Computed values

r2SCAN+rVV10 gives a free-standing (110) film of 5 cation layers cut from zinc blende (F-43m) GaN (orientation given in the axes of a 4.5 × 4.5 × 4.5 Å cell, both faces clean) (remark: not checked against measurements) a surface stress fxx (x along the 3.18 Å cell edge, tensile > 0) of -0.95 N/m, a diagonal component of the surface stress tensor perpendicular to the 3.18 Å lattice vector (tension taken as positive) of 0.03 N/m and a surface shear stress magnitude along the 3.18 Å cell vector of 0.01 N/m.